First-principles data

the gas-phase dissociative electron attachment e⁻ + PhNO2 → Ph⁻ + NO2, parent molecule: nitrobenzene / PBE0-D3(BJ)//ωB97X-D3(BJ) (remark: not checked against measurements) / thermochemical reaction threshold ΔE(0 K): 2.12 eV
the reaction SiI3OH* → SiI3* + OH* on Si-terminated Mo3Si(110) / r2SCAN+rVV10//rev-vdW-DF2 (remark: not checked against measurements) / energy of reaction with all species adsorbed separately: 0.09 eV